Simulation summary

HfBr$_{4}$/SiH$_{3}$N(CH$_{3}$)$_{2}$ thermal ALD process for HfSi on Si-terminated HfSi(210) (b < c < a setting), doses: 10 Pa for 2 s then 100 Pa for 10 s, with 5 s purges
functional: a mean-field microkinetic model on optB88-vdW//rev-vdW-DF2 (worse than guessing on published processes)
remark: this model missed its lab check; saturation is unsure, as dense layers rebuild the surface; no growth of HfSi, with solid C favoured; that may be false, as this functional puts deposition too far uphill
net growth per cycle of hafnium at a deposition temperature of 200 °C: 0.00 atoms/nm²
net growth per cycle of silicon at a deposition temperature of 200 °C: 0.00 atoms/nm²